1. CuVO<sub>3</sub> (Cm, #8), (010) surface plane, slab thickness = 7.8 Å: GGA-PBEsol ionization potential (IP) 4.96 eV
2. Ca<sub>3</sub>Zn<sub>2</sub>As<sub>4</sub> (C2/m, #12), (010) surface plane, slab thickness = 8.2 Å: r²SCAN+SOC ionization potential (IP) 3.65 eV
3. GeSiC (I4<sub>1</sub>md, #109), (110) surface plane, slab thickness = 14.2 Å: r2SCAN meta-GGA ionization potential (IP) 5.21 eV
4. ordered Cd<sub>0.8</sub>Zn<sub>0.2</sub>Te (Cm, #8), (010) surface plane, slab thickness = 9.0 Å: r2SCAN meta-GGA ionization potential (IP) 5.54 eV
5. TaS<sub>2</sub>H (R3m, #160), 2D sheet, 2-layer stack: r²SCAN+D3(BJ) ionization potential (IP) 6.53 eV
6. TiRhAs, (110) film, about 8 Å thick (on the ordered crystal's own axes), with P for the outermost As: HSE03 ionization potential (IP) 4.10 eV
7. RbBS<sub>2</sub>, slab cut parallel to the (11-20) plane, thickness ≈ 8 Å, Cs substituted for the outermost Rb: vdW-DF-C09 ionization potential (IP) 3.67 eV
8. ZnPS3 (R-3), sheet, 2 layers: rVV10 ionization potential (IP) 6.24 eV
9. SrNiO3 (P63mc), (10-10) surface, 9.3 Å film: GGA-PBEsol ionization potential (IP) 4.15 eV
10. CsPSSe<sub>2</sub> (Immm, #71), (110) surface plane, slab thickness = 22.7 Å: DFT-LDA ionization potential (IP) 4.83 eV
11. ordered ZnS<sub>0.5</sub>Te<sub>0.5</sub> (R3m, #160), (11-20) surface plane, slab thickness = 8.1 Å: SCAN ionization potential (IP) 5.71 eV
12. RbErO<sub>2</sub> (R-3m, #166), (11-20) surface plane, slab thickness = 3.4 Å: HSE06 hybrid DFT ionization potential (IP) 4.75 eV